| Crystal | System | Theory | Formation energy with Fermi level in mid gap [eV] |
|---|---|---|---|
| skutterudite IrP3 | P-site O, in the growth limit that most favours this defect | r2SCAN with HSE06 band edges | 2.15 |